First-principles data

LaZnSbO, (100)-oriented film, thickness ≈ 8 Å, indices referred to the ordered cell, P substituted for the outermost Sb by HSE06 → computed band gap 1.41 eV
thallium arsenic selenide in R3m, #160 by GW (G0W0@PBE) → computed band gap 1.23 eV [observed: band gap 1.3 eV]
ordered Ga0.5Al0.5As(11-20) surface in P3m1, #156, 12.0 Å thick by HSE06@PBE → computed band gap 1.83 eV
rock-salt sodium bromide(110) surface in Fm-3m, #225, 10.5 Å thick by HSE06 → computed band gap 4.81 eV [observed: bulk NaBr (rock-salt, Fm-3m): band gap 7.5 eV (approximate)]
ordered Ba0.5Sr0.5F2(11-20) surface in R-3m, #166, 6.4 Å thick by HSE06@PBE → computed band gap 7.17 eV
RbWO3 in Pm-3m, #221 by PBEsol → computed band gap 0.00 eV
Cu3SbSe4(100) surface in I-42m, #121, 8.6 Å thick by r2SCAN → computed band gap 0.00 eV [observed: bulk Cu3SbSe4 (I-42m): band gap 0.31 eV (298 K)]
Zn3CdSe2STe in Pmm2 by PBEsol+D3(BJ) → computed band gap 0.75 eV